First-principles data

orthorhombic Y2Ca5S8 (Immm), ion: Ca, by: vacancy, directions: 3; r2SCAN (on a learned potential's structures, which DFT didn't relax again where its forces were small, with any size correction from that potential's own relaxations); activation barrier for calcium vacancy migration in three dimensions: 1.52 eV